{"formula": "NaGa(SO₄)₂", "sg": "C2/m, no. 12", "xc": "hybrid DFT (HSE06)", "bulk modulus in HSE06 [GPa]": 42, "shear modulus in HSE06 [GPa]": 30, "Young's modulus in HSE06 [GPa]": 72}